[HSE06 hybrid DFT] monoclinic Zn₂Ga₂Sn₂Bi₅Sb [C2]: calculated Eg = 0.00 eV